compound; space group; system; theory; remark; result
Ni3Si; Pm-3m; Os on Si's site; RPBE on r²SCAN geometries; not checked against measurements; dissolution energy of Os with elemental bulk Os and Si as reference states 2.99 eV
Ti2N; P42/mnm; one Cl atom captured by the Ti monovacancy, Cl next to 5 Ti and 4 N, including the vacancy's formation, Cl taken from HCl with release of H2, removed Ti referred to the pure element; r²SCAN+rVV10 on rescaled r²SCAN geometries; not checked against measurements; "E_sol (no ZPE) 3.75 eV; heat of solution with the ZPE correction calculated in r2SCAN 3.75 eV"
WO3 (amorphous); -; one N2 molecule, at one cell's lowest site, centred 2.98 Å from the nearest atom of the undisturbed glass, closest contact N to O 2.84 Å; rev-vdW-DF2 on r²SCAN+rVV10 geometries; "not checked against measurements; a learned potential made the glass; its cells are open ones, with large voids"; ΔE_sol (free gas → dissolved state, negative if exothermic) -0.26 eV
As2Se3 (amorphous); -; one HF molecule, at one cell's lowest site, centred 3.04 Å from the nearest atom of the undisturbed glass, closest contact H to Se 2.23 Å; r²SCAN on r²SCAN+rVV10 geometries; "not checked against measurements; a learned potential made the glass"; ΔE_sol (free gas → dissolved state, negative if exothermic) -0.41 eV